Simulation summary

| Formula | Space group | Case | Functional | Remark | Result |
|---|---|---|---|---|---|
| LaCu2 | P6/mmm | (10-11) top surface, current in that plane and perpendicular to [-12-10], single crystal with fully diffuse surfaces | r2SCAN + a Boltzmann size-effect model | not checked against measurements; its bulk resistivity comes from a calculation that missed its lab check | square-wire resistivity at 295 K and 5 nm linewidth 51.0 uOhm cm; square-wire resistivity at 295 K and 10 nm linewidth 35.9 uOhm cm; square-wire resistivity at 295 K and 20 nm linewidth 28.5 uOhm cm |
| Al3Ir | P63/mmc | (10-11) top surface, current along [-12-10], single crystal with fully diffuse surfaces | r2SCAN + a Boltzmann size-effect model | not checked against measurements; its bulk resistivity comes from a calculation that missed its lab check; the lattice has imaginary phonons at 295 K in one or more functionals | square-wire resistivity at 295 K and 5 nm linewidth 114 uOhm cm; square-wire resistivity at 295 K and 10 nm linewidth 70.5 uOhm cm; square-wire resistivity at 295 K and 20 nm linewidth 47.3 uOhm cm |
| L21 Cu2TiAl | - | grain-boundary-free, perfectly rough surfaces (p = 0), orientationally averaged | r2SCAN + a Boltzmann size-effect model | not checked against measurements; its bulk resistivity comes from a calculation that missed its lab check | square-wire resistivity at 295 K and 5 nm linewidth 38.3 uOhm cm; square-wire resistivity at 295 K and 10 nm linewidth 26.4 uOhm cm; square-wire resistivity at 295 K and 20 nm linewidth 20.6 uOhm cm; square-wire resistivity at 295 K and 50 nm linewidth 17.4 uOhm cm |
| bcc Ta | - | single-crystalline, (110) top surface, I ∥ [1-11], specularity parameter p = 0 at all surfaces | r2SCAN + a Boltzmann size-effect model | not checked against measurements | square-wire resistivity at 295 K and 5 nm linewidth 21.5 uOhm cm; square-wire resistivity at 295 K and 10 nm linewidth 17.6 uOhm cm; square-wire resistivity at 295 K and 20 nm linewidth 15.7 uOhm cm |
| Ga | Cmcm | (010) single crystal, in-plane transport perpendicular to [100], fully diffuse surface scattering (p = 0) | r2SCAN + a Boltzmann size-effect model | not checked against measurements; the lattice has imaginary phonons at 295 K in one or more functionals | square-wire resistivity at 295 K and 5 nm linewidth 19.2 uOhm cm; square-wire resistivity at 295 K and 10 nm linewidth 13.3 uOhm cm; square-wire resistivity at 295 K and 20 nm linewidth 10.3 uOhm cm |
| V3PN | Cmcm | (010) single crystal, in-plane transport perpendicular to [100], fully diffuse surface scattering (p = 0) | r2SCAN + a Boltzmann size-effect model | not checked against measurements; its bulk resistivity comes from a calculation that missed its lab check; the mean free path is too short for Boltzmann transport to be reliable | square-wire resistivity at 295 K and 5 nm linewidth 65.9 uOhm cm; square-wire resistivity at 295 K and 10 nm linewidth 58.5 uOhm cm; square-wire resistivity at 295 K and 20 nm linewidth 55.0 uOhm cm |
| lanthanum osmium silicide LaOs2Si2 | I4/mmm | (110) single crystal, in-plane transport perpendicular to [1-11], fully diffuse surface scattering (p = 0) | r2SCAN + a Boltzmann size-effect model | not checked against measurements; its bulk resistivity comes from a calculation that missed its lab check | square-wire resistivity at 295 K and 5 nm linewidth 63.9 uOhm cm; square-wire resistivity at 295 K and 10 nm linewidth 42.9 uOhm cm; square-wire resistivity at 295 K and 20 nm linewidth 32.3 uOhm cm |
| D022 TaPd3 | I4/mmm | single-crystalline, (111) top surface, I ∥ [1-10], specularity parameter p = 0 at all surfaces | r2SCAN + a Boltzmann size-effect model | not checked against measurements; its bulk resistivity comes from a calculation that missed its lab check | square-wire resistivity at 295 K and 5 nm linewidth 40.9 uOhm cm; square-wire resistivity at 295 K and 10 nm linewidth 24.7 uOhm cm; square-wire resistivity at 295 K and 20 nm linewidth 16.5 uOhm cm |
| MgAg2In intermetallic | Fm-3m | grain-boundary-free, perfectly rough surfaces (p = 0), orientationally averaged | PBEsol + a Boltzmann size-effect model | not checked against measurements; its bulk resistivity comes from a calculation that missed its lab check; the lattice has imaginary phonons at 295 K in one or more functionals | square-wire resistivity at 295 K and 5 nm linewidth 29.6 uOhm cm; square-wire resistivity at 295 K and 10 nm linewidth 18.1 uOhm cm; square-wire resistivity at 295 K and 20 nm linewidth 12.2 uOhm cm; square-wire resistivity at 295 K and 50 nm linewidth 8.60 uOhm cm |
| yttrium ruthenium silicide YRu2Si2 | I4/mmm | (111) single crystal, in-plane transport perpendicular to [1-10], fully diffuse surface scattering (p = 0) | r2SCAN + a Boltzmann size-effect model | not checked against measurements; its bulk resistivity comes from a calculation that missed its lab check | square-wire resistivity at 295 K and 5 nm linewidth 30.0 uOhm cm; square-wire resistivity at 295 K and 10 nm linewidth 20.5 uOhm cm; square-wire resistivity at 295 K and 20 nm linewidth 15.8 uOhm cm |
| Al8Mo3 intermetallic | C2/m | (001) single crystal, in-plane transport perpendicular to [010], fully diffuse surface scattering (p = 0) | r2SCAN + a Boltzmann size-effect model | not checked against measurements; its bulk resistivity comes from a calculation that missed its lab check; it has a gap in HSE06, so may be no metal | square-wire resistivity at 295 K and 5 nm linewidth 995 uOhm cm; square-wire resistivity at 295 K and 10 nm linewidth 619 uOhm cm; square-wire resistivity at 295 K and 20 nm linewidth 414 uOhm cm |
| lutetium osmium silicide LuOs2Si2 | I4/mmm | single-crystalline, (100) top surface, I ∥ [010], specularity parameter p = 0 at all surfaces | r2SCAN + a Boltzmann size-effect model | not checked against measurements; its bulk resistivity comes from a calculation that missed its lab check | square-wire resistivity at 295 K and 5 nm linewidth 49.6 uOhm cm; square-wire resistivity at 295 K and 10 nm linewidth 35.1 uOhm cm; square-wire resistivity at 295 K and 20 nm linewidth 27.8 uOhm cm |
| rhodium arsenide Rh2As | Fm-3m | (001) single crystal, in-plane transport perpendicular to [110], fully diffuse surface scattering (p = 0) | r2SCAN + a Boltzmann size-effect model | not checked against measurements; its bulk resistivity comes from a calculation that missed its lab check | square-wire resistivity at 295 K and 5 nm linewidth 25.9 uOhm cm; square-wire resistivity at 295 K and 10 nm linewidth 15.0 uOhm cm; square-wire resistivity at 295 K and 20 nm linewidth 9.54 uOhm cm |
| hcp Mg | P63/mmc | grain-boundary-free, perfectly rough surfaces (p = 0), orientationally averaged | RPBE + a Boltzmann size-effect model | not checked against measurements | square-wire resistivity at 295 K and 5 nm linewidth 22.9 uOhm cm; square-wire resistivity at 295 K and 10 nm linewidth 13.6 uOhm cm; square-wire resistivity at 295 K and 20 nm linewidth 8.79 uOhm cm; square-wire resistivity at 295 K and 50 nm linewidth 5.85 uOhm cm |
| CrB-type ZrAl | - | grain-boundary-free, perfectly rough surfaces (p = 0), orientationally averaged | PBEsol + a Boltzmann size-effect model | not checked against measurements; its bulk resistivity comes from a calculation that missed its lab check | square-wire resistivity at 295 K and 5 nm linewidth 79.0 uOhm cm; square-wire resistivity at 295 K and 10 nm linewidth 60.3 uOhm cm; square-wire resistivity at 295 K and 20 nm linewidth 51.2 uOhm cm; square-wire resistivity at 295 K and 50 nm linewidth 46.2 uOhm cm |
| β1-NiZn | - | single-crystalline, (001) top surface, I ∥ [100], specularity parameter p = 0 at all surfaces | r2SCAN + a Boltzmann size-effect model | not checked against measurements; its bulk resistivity comes from a calculation that missed its lab check | square-wire resistivity at 295 K and 5 nm linewidth 43.7 uOhm cm; square-wire resistivity at 295 K and 10 nm linewidth 24.4 uOhm cm; square-wire resistivity at 295 K and 20 nm linewidth 14.5 uOhm cm |
| rock-salt HfN | Fm-3m | (111) top surface, current along [10-1], single crystal with fully diffuse surfaces | r2SCAN + a Boltzmann size-effect model | not checked against measurements; its bulk resistivity comes from a calculation that missed its lab check | square-wire resistivity at 295 K and 5 nm linewidth 28.3 uOhm cm; square-wire resistivity at 295 K and 10 nm linewidth 21.4 uOhm cm; square-wire resistivity at 295 K and 20 nm linewidth 18.2 uOhm cm |
| vanadium boride V3B2 | P4/mbm | (101) single crystal, in-plane transport perpendicular to [010], fully diffuse surface scattering (p = 0) | r2SCAN + a Boltzmann size-effect model | not checked against measurements; its bulk resistivity comes from a calculation that missed its lab check | square-wire resistivity at 295 K and 5 nm linewidth 43.1 uOhm cm; square-wire resistivity at 295 K and 10 nm linewidth 26.9 uOhm cm; square-wire resistivity at 295 K and 20 nm linewidth 18.6 uOhm cm |
| Cu2Sb | P4/nmm | (110) top surface, current in that plane and perpendicular to [1-10], single crystal with fully diffuse surfaces | r2SCAN + a Boltzmann size-effect model | not checked against measurements; its bulk resistivity comes from a calculation that missed its lab check | square-wire resistivity at 295 K and 5 nm linewidth 46.8 uOhm cm; square-wire resistivity at 295 K and 10 nm linewidth 28.4 uOhm cm; square-wire resistivity at 295 K and 20 nm linewidth 19.3 uOhm cm |
| Au2InGa2 intermetallic | P63/mmc | grain-boundary-free, perfectly rough surfaces (p = 0), orientationally averaged | r2SCAN + SOC + a Boltzmann size-effect model | not checked against measurements; its bulk resistivity comes from a calculation that missed its lab check | square-wire resistivity at 295 K and 5 nm linewidth 45.8 uOhm cm; square-wire resistivity at 295 K and 10 nm linewidth 30.3 uOhm cm; square-wire resistivity at 295 K and 20 nm linewidth 22.4 uOhm cm; square-wire resistivity at 295 K and 50 nm linewidth 17.8 uOhm cm |
| CaCu5-type LaCu5 | - | (11-20) single crystal, in-plane transport perpendicular to [0001], fully diffuse surface scattering (p = 0) | r2SCAN + a Boltzmann size-effect model | not checked against measurements; its bulk resistivity comes from a calculation that missed its lab check; the phonons aren't converged | square-wire resistivity at 295 K and 5 nm linewidth 60.8 uOhm cm; square-wire resistivity at 295 K and 10 nm linewidth 47.0 uOhm cm; square-wire resistivity at 295 K and 20 nm linewidth 40.0 uOhm cm |
| Pd2In3 intermetallic | P-3m1 | grain-boundary-free, perfectly rough surfaces (p = 0), orientationally averaged | r2SCAN + SOC + a Boltzmann size-effect model | not checked against measurements; its bulk resistivity comes from a calculation that missed its lab check | square-wire resistivity at 295 K and 5 nm linewidth 40.0 uOhm cm; square-wire resistivity at 295 K and 10 nm linewidth 24.6 uOhm cm; square-wire resistivity at 295 K and 20 nm linewidth 16.7 uOhm cm; square-wire resistivity at 295 K and 50 nm linewidth 12.0 uOhm cm |
| C54 TiSi2 | Fddd | averaged over orientations, single crystal with fully diffuse surfaces, with a the shortest axis and c the longest | r2SCAN + a Boltzmann size-effect model | not checked against measurements; its bulk resistivity comes from a calculation that missed its lab check | square-wire resistivity at 295 K and 5 nm linewidth 35.7 uOhm cm; square-wire resistivity at 295 K and 10 nm linewidth 23.3 uOhm cm; square-wire resistivity at 295 K and 20 nm linewidth 17.0 uOhm cm; square-wire resistivity at 295 K and 50 nm linewidth 13.2 uOhm cm |
| hexagonal ReB2 | - | (10-10) single crystal, in-plane transport perpendicular to [-12-10], fully diffuse surface scattering (p = 0) | r2SCAN + a Boltzmann size-effect model | not checked against measurements; its bulk resistivity comes from a calculation that missed its lab check | square-wire resistivity at 295 K and 5 nm linewidth 7.30 uOhm cm; square-wire resistivity at 295 K and 10 nm linewidth 5.08 uOhm cm; square-wire resistivity at 295 K and 20 nm linewidth 3.94 uOhm cm |